When a surface Mo atom (bonded to O and 10 Mo, and to S of the adsorbate; 1.1 Å below the adsorbate-free surface's top heavy atom) beside reacted HexSH (split into C6H13S (on Mo) and H (on Mo)) on Mo(110), with half a layer of O in threefold hollows (2×1) (coverage 0.89 per nm²) is calculated with r2SCAN+rVV10 (remark: other products may be lower), the bond length d(Mo-O) is 2.08 Å, the smallest bonded Mo–Mo distance is 2.66 Å, the largest bonded Mo–Mo distance is 3.18 Å and the distance from surface Mo to the bonded S atom of the adsorbate is 2.39 Å.